Calculated properties

Task: estimate the r²SCAN+SOC result for BaLaAu₂Zn₂ in P-3m1, #164.
Answer: DOS near EF (about ±0.4 eV) 0.651 states/eV per atom

Task: estimate the HSE12 result for the neutral Sc_Rh defect in ScRhCoIn in F-43m, #216 (32-atom simulation cell).
Answer: DOS near EF (about ±0.4 eV) 0.413 states/eV per atom, spin polarization ratio near the Fermi energy -6.35 %, cell spin magnetic moment 7.261 μ_B and maximum site-projected spin moment 1.769 μ_B

Q: What does optB88-vdW give for Si₄CSn₃ in Pmm2, #25?
A: The DOS near EF (about ±0.4 eV) is 0.175 states/eV per atom.

Task: estimate the hybrid DFT (HSE06) result for the Pt_Zr defect (3-fold site) in hexagonal zirconium(II) oxide in P-62m, #189 (doped with 16.7% platinum).
Answer: DOS near EF (about ±0.4 eV) 0.150 states/eV per atom

Task: estimate the DFT (PBEsol) result for Ti substituting for Ni in B20 NiSi in P213 (1 in 16) (remark: doubtful: the average over energy may be far from the value at the Fermi level itself, and can even change the other way).
Answer: DOS near EF (about ±0.4 eV) 0.334 states/eV per atom

Q: What does DFT (r2SCAN) give for the neutral Mg_Sb defect (8-fold site) in MgLaSb₂ in P4/nmm, #129 (32-atom simulation cell)?
A: The DOS near EF (about ±0.4 eV) is 0.481 states/eV per atom.

Q: What does hybrid DFT (HSE06) give for Sn substituting for Zn in Mg3Y3AgCuZn in P3 (1 in 6)?
A: The DOS near EF (about ±0.4 eV) is 0.650 states/eV per atom.

Task: estimate the MS-PBEl result for the neutral V_Sr defect in SrPt₂Cd₄ in P4₂/mnm, #136 (28-atom simulation cell).
Answer: DOS near EF (about ±0.4 eV) 0.369 states/eV per atom

Task: estimate the DFT (r2SCAN) result for the neutral Vac_Pd defect in Ti₃VPdSi₃ in Pm, #6 (32-atom simulation cell).
Answer: DOS near EF (about ±0.4 eV) 0.732 states/eV per atom

Task: estimate the DFT (r2SCAN) result for the Ge_Ga defect in HfCoNiGa in F-43m, #216 (1 of 8 replaced).
Answer: DOS near EF (about ±0.4 eV) 0.303 states/eV per atom, spin polarization ratio near the Fermi energy -3.97 % and maximum site-projected spin moment 1.520 μ_B

Task: estimate the hybrid DFT (HSE06) result for Ir₄Ni in C2/m, #12.
Answer: DOS near EF (about ±0.4 eV) 0.871 states/eV per atom

Q: What does DFT (r2SCAN) give for sodium substituting for cobalt in Sn₂Co in I4/mcm, tetragonal (1/8 substitution)?
A: The DOS near EF (about ±0.4 eV) is 0.538 states/eV per atom.

Q: What does hybrid DFT (HSE06) give for the neutral V_Si defect in FeAlSi in I4mm, #107 (27-atom simulation cell)?
A: The DOS near EF (about ±0.4 eV) is 0.103 states/eV per atom, the spin polarization ratio near the Fermi energy is 63.23 %, the cell spin magnetic moment is 5 μ_B and the maximum site-projected spin moment is 1.454 μ_B.

Q: What does r²SCAN-L give for TaMo₃Se₄Te₄ in Cm, #8?
A: The DOS near EF (about ±0.4 eV) is 0.348 states/eV per atom.

Q: What does DFT (r2SCAN) give for the Si_Ge defect in Hf₂Ge in I4/mcm, #140 (1 of 8 replaced)?
A: The DOS near EF (about ±0.4 eV) is 0.386 states/eV per atom.

Task: estimate the hybrid DFT (HSE06) result for the W_Zr defect (16-fold site) in Zr₄CuN₂ in P2₁/m, #11 (1 of 16 replaced).
Answer: DOS near EF (about ±0.4 eV) 0.296 states/eV per atom

Q: What does vdW-DF-C09 give for LaAu₆Si₂ in P4/mmm, #123?
A: The DOS near EF (about ±0.4 eV) is 0.351 states/eV per atom.

Q: What does HISS give for Z-phase TaCrN in P4/nmm, #129?
A: The DOS near EF (about ±0.4 eV) is 0.256 states/eV per atom.

Q: What does DFT (r2SCAN) give for the Pt_Ir defect in IrAg₂Zn₅ in C2/m, #12 (1 of 4 replaced)?
A: The DOS near EF (about ±0.4 eV) is 0.275 states/eV per atom.

Q: What does DFT (r2SCAN) give for the neutral V_N defect in Hf₆C₃N₂O in P-1, #2 (36-atom simulation cell)?
A: The DOS near EF (about ±0.4 eV) is 0.239 states/eV per atom.

Q: What does DFT (PBEsol) give for the Sn_Ru defect in Ru₄Cu₃O₁₂ in Im-3, #204 (doped with 12.5% tin)?
A: The DOS near EF (about ±0.4 eV) is 0.654 states/eV per atom.

Q: What does DFT (r2SCAN) give for the Cl_O defect (site 3 of 3) in LaO₂ in P-1, #2 (1 of 18 replaced)?
A: The DOS near EF (about ±0.4 eV) is 0.589 states/eV per atom.

Task: estimate the PBEsol+D3(BJ) result for the La_Ba defect in Ba₂MgGa₇ in P-4m2, #115 (doped with 25% lanthanum) (remark: doubtful).
Answer: DOS near EF (about ±0.4 eV) 0.328 states/eV per atom

Task: estimate the DFT (r2SCAN) result for Zr₂CoPt₃Si₄ in P-4m2, #115.
Answer: DOS near EF (about ±0.4 eV) 0.252 states/eV per atom and spin polarization ratio near the Fermi energy 23.94 %